{"formula": "Hf2N2O(010) surface", "sg": "#11", "case": "3.4 Å thick layer", "xc": "HSE06", "mean distance to the nearest neighbour [Å]": 1.960, "distance between the film's outermost nuclei [Å]": 2.362, "shortest distance between two atoms [Å]": 1.934}